crystal; symmetry; case; theory; remark; surface energy [J m⁻²]; experimental value
CuO; P42/mmc; (101) surface, 7.6 Å film; SevenNet-l3i5 (machine-learned potential); -; 0.6; -
RhCo; P-6m2; (11-20)-oriented surface, slab thickness = 5.3 Å; revPBE; doubtful: it includes the strain energy of another functional's geometry; 2.4; -
alpha-cristobalite GeO2; -; (001)-oriented surface, slab thickness = 7.3 Å; DFT-PBE; -; 1.4; -
Mo2N; R-3m; (10-11)-oriented surface, slab thickness = 7.3 Å; DFT (LDA); -; 2.8; -
LuF3; P-3m1; (11-20)-oriented surface, slab thickness = 7.7 Å; DFT (LDA); doubtful: it includes the strain energy of another functional's geometry; 0.6; -
hcp Tc; P63/mmc; (10-10) surface, 7.1 Å film; DFT-PBE; doubtful: it includes the strain energy of another functional's geometry; 2.5; -
rocksalt CdS; -; (110)-oriented surface, slab thickness = 5.7 Å; WC; doubtful: it includes the strain energy of another functional's geometry; 0.8; -
GeSi3C3Sn; P3m1; (11-20)-oriented surface, slab thickness = 8.4 Å; DFT-PBE; -; 0.8; -
In2AsSb; P3m1; (11-20)-oriented surface, slab thickness = 6.7 Å; DFT-r2SCAN; -; 0.4; -
LiCo2GaO4; C2/m; (010)-oriented surface, slab thickness = 5.7 Å; DFT-PBEsol; -; 0.8; -
thortveitite-type Y2Si2O7; -; (110)-oriented surface, slab thickness = 16.1 Å; DFT (LDA); doubtful: it includes the strain energy of another functional's geometry; 1.4; -
Al2Si2O7; C2/c; (001)-oriented surface, slab thickness = 8.8 Å; DFT-r2SCAN; -; 1.6; -
MgPbO3; R3c; (11-20)-oriented surface, slab thickness = 10.8 Å; SCAN; doubtful: it includes the strain energy of another functional's geometry; 1.4; -
VNbC2; P-6m2; (11-20)-oriented surface, slab thickness = 8.8 Å; DFT-PBEsol; -; 2.7; -
face-centered cubic Ag; -; (001)-oriented surface, slab thickness = 12.4 Å; DFT-PBE; -; 0.8; Ag (Fm-3m): mean surface energy = 1.12 J/m² (at the melting point)
CoCuSi2; Pmn21; (010) surface, 5.2 Å film; DFT (LDA); doubtful: it includes the strain energy of another functional's geometry; 2.3; -